Calculated properties

crystal, system, theory, remark, result
otherwise H-saturated 4H-SiC(0001), "reaction H(g) + CH3* → CH2* + H2(g) (abstraction by a radical) at a surface Si atom, H on an adjacent Si, 0.98 nm² surface cell", transition-state theory on ωB97M-V//r2SCAN+rVV10 with a CCSD(T) cluster correction, r2SCAN+rVV10 missed its lab check on barriers, "log10(rate/s⁻¹) per free site from the gas at 1 Torr, 1100 °C 3.4; log10(rate/s⁻¹) per free site from the gas at 1 Torr, 1350 °C 3.7; log10(rate/s⁻¹) per free site from the gas at 1 Torr, 1600 °C 3.9"
bare GaAs(110), "F atom (bonded to Ga of the surface) of reacted ClF3 (split into Cl (on As), F (on As) and 2 × F (on Ga)), coverage 0.74 per nm²", HSE06 ΔSCF on r2SCAN+rVV10 geometries, not checked against measurements; other products may be lower, F 1s binding energy shift with respect to the mean F bonded to Cl in the free ClF3 molecule (3 atoms) -4.48 eV